Simulation summary

Calculations on tetragonal AgInZnGeTe<sub>4</sub> (#82) with PET-OMAD-S (machine-learned potential) yield an enthalpy of formation of -0.1 eV atom⁻¹.

Calculations on Pd4Cd3Al (I4/mmm) with r²SCAN+SOC yield an enthalpy of formation of -0.5 eV atom⁻¹.

Calculations on GeTe2 (P41212) with MACE-MPA-0 (machine-learned potential) (remark: doubtful: it relaxed to a cell whose proportions differ from the given one's by over 8%) yield an enthalpy of formation of 0.0 eV atom⁻¹.

With vdW-DF2, we obtain for tetragonal NbTaGe (#129) (remark: doubtful: it includes the strain energy of another functional's geometry) an enthalpy of formation of 0.0 eV atom⁻¹.